Simulation summary

BaRhSi (P213) was studied in PET-OMat-S (machine-learned potential), where its average volume per atom equals 25 Å3/atom.